Computed values

- LuBiO3 [Pnma], Zr on Lu's site, in the growth that favours it most: r2SCAN with HSE06 band edges formation energy ΔE_f with the Fermi level at the center of the bandgap 0.52 eV
- EuBi2O4I [P4/mmm], (001) surface, ending in half a plane of I over Bi: DFT-r2SCAN calculated surface bandgap E_g 0.55 eV
- BeZnGe2As4 [I-4], neutral Be vacancy, Be-rich: DFT-r2SCAN energy of formation with atoms fixed at their unrelaxed positions 2.44 eV, ΔM_net 0.0 μB
- tetragonal Zr8Y2O19 [P-4m2], (001) facet, O-terminated, with Zr, O and O beneath, from the bulk band edges: DFT-HSE06 VBM depth below vacuum 8.40 eV